Calculated properties

Calculations on Ti substituting for Ir (site 1 of 2) in NbIr (space group Pmma) (1 in 12) with r²SCAN (remark: doubtful: the average over energy may be far from the value at the Fermi level itself, and can even change the other way) yield an electronic density of states near the Fermi level (within about 0.4 eV) of 0.819 states/eV per atom.

With GGA-PBEsol, we obtain for AgAu3In (space group No. 15) an electronic density of states near the Fermi level (within about 0.4 eV) of 0.293 states/eV per atom.

With HSE06, we obtain for a neutral Ni vacancy in NiAg2CuO4 (space group P2/m) (32-atom cell) an electronic density of states near the Fermi level (within about 0.4 eV) of 0.018 states/eV per atom, a net spin magnetic moment per cell of 8 μ_B and a maximum local spin moment of 1.052 μ_B.

Calculations on a neutral carbon interstitial defect (C_i) in Hf4SiN3 (space group No. 194) (periodic cell with 48 atoms) with r²SCAN yield an electronic density of states near the Fermi level (within about 0.4 eV) of 0.297 states/eV per atom.